## amorphous SiO2 with 4.1 OH per nm², band of the symmetric C-H stretch of CH3 bonded to N (2 modes per cell) at the reacting site before the step O-H* + (O)2Hf(NEtMe)2* → (O)3Hf(NEtMe)* + HNEtMe (earlier: Hf(NEtMe)4 binds at O-H and loses NEtMe as HNEtMe, then the grafted group loses NEtMe as HNEtMe to another O-H), 1.5 nm² cell
rev-vdW-DF2 results
remark: such values missed their lab check in r2SCAN+rVV10; one small patch, and a learned potential made the glass
harmonic wavenumber (intensity-weighted mean): 2875 cm-1